Calculated properties

Formula  Symmetry  Case  Functional  Remark  max. displacement of host atoms [angstrom]
wurtzite AlAs  P63mc  neutral Cu interstitial, 36-atom cell  DFT-PBEsol  -  0.074
Ru2CoNi3Al6  Cmmm  neutral C interstitial, 36-atom cell  DFT-PBE  -  0.337
ordered Hf0.25Zr0.75O2  Pmm2  neutral vacancy on the oxygen sublattice (site 1 of 6), 24-atom simulation cell  DFT-PBEsol  -  0.190
Al2O5Si  Pnnm  neutral oxygen interstitial, 32-atom simulation cell  DFT-PBE  -  0.294
hexagonal trisodium antimonide  P6_3/mmc  neutral oxygen interstitial defect, 24-atom simulation cell  DFT (r2SCAN)  -  1.143
NaCl-type stannous telluride  -  neutral lithium interstitial defect, 32-atom simulation cell  DFT (r2SCAN)  -  0.278
TiSn3S7Se  Cm  neutral S interstitial, 24-atom cell  DFT (r2SCAN)  -  1.064
MoN (molybdenum mononitride)  P3m1  neutral oxygen interstitial defect, 36-atom simulation cell  DFT-PBEsol  -  0.620
ordered TaAs0.5P0.5  Imm2  neutral lithium interstitial defect, 36-atom simulation cell  DFT-PBE  -  0.160
GeSi2  C2/m  neutral hydrogen interstitial defect, 36-atom simulation cell  DFT-PBEsol  -  0.501
Pd (palladium)  I4/mmm  neutral boron interstitial defect, 27-atom supercell at +1% (001) epitaxial strain  DFT-PBEsol  -  0.097
CaCuP  P6_3/mmc  neutral phosphorus interstitial, 24-atom simulation cell  DFT-PBEsol  -  1.054
AgFeMo2O8  P2  neutral copper interstitial defect, 24-atom simulation cell  DFT-PBE  not the ground state  0.333
ordered W0.25Mo0.75S2  Pmm2  neutral molybdenum interstitial, 24-atom simulation cell  rev-vdW-DF2  -  0.957
Ba2O6SnZr  P4/mmm  neutral barium interstitial, 30-atom simulation cell  DFT-PBE  -  0.620
wurtzite gallium mononitride  P6_3mc  neutral nitrogen interstitial, 36-atom simulation cell  DFT-PBE  -  0.658
Al4As4GaSb  R3m  neutral gallium interstitial, 40-atom simulation cell  DFT-PBEsol  -  0.143
Cl4N4SnTiZr2  Fmm2  neutral zirconium interstitial, 36-atom simulation cell  PBE+D3(BJ)  -  0.939
Al6P5N  P31m  neutral Al vacancy (site 3 of 3), 36-atom cell  DFT (r2SCAN)  -  0.997
ordered CdAs0.5P1.5  C2  neutral hydrogen interstitial defect, 24-atom simulation cell  DFT-PBEsol  -  0.622
Al4As6Ga3P  Cm  neutral arsenic interstitial, 42-atom simulation cell  DFT-PBEsol  -  1.310
2H-CuGaO2  P6_3/mmc  neutral hydrogen interstitial defect, 32-atom simulation cell  DFT-PBE  -  0.029
ordered Al0.5Ga0.5P  P4/mmm  neutral phosphorus interstitial, 32-atom simulation cell  DFT-PBEsol  -  0.424
ordered Sn0.25Si0.75O2  C2  neutral copper interstitial defect, 24-atom simulation cell  DFT-PBE  -  0.834
GaAlNP  P3m1  neutral Al interstitial, 36-atom cell  DFT-PBEsol  -  0.853
Pb2SSe  R-3m  neutral Se interstitial, 28-atom cell  DFT-PBE  -  1.152
ordered Ga0.2Al0.8As  Cm  neutral hydrogen interstitial defect, 30-atom simulation cell  DFT-PBE  -  0.494
ordered Hf0.5Ti0.5Se2  P-3m1  neutral oxygen interstitial defect, 24-atom simulation cell  PBE+D3(BJ)  -  1.048
1T-titanium(IV) selenide  P-3m1  neutral copper interstitial defect, 27-atom simulation cell  r2SCAN+D3(BJ)  -  0.034
BaHf2O6Sr  Cmmm  neutral oxygen interstitial, 30-atom simulation cell  DFT (r2SCAN)  -  0.532
HfO8Si2Zr  I-4m2  neutral vacancy on the oxygen sublattice (site 2 of 2), 36-atom simulation cell  DFT-PBEsol  -  0.251
Mo2S2SeTe  P3m1  neutral molybdenum interstitial, 24-atom simulation cell  rev-vdW-DF2  doubtful: the cells may differ in a second way, such as a distortion that only some of them made, so their differences needn't come from the stated change  1.055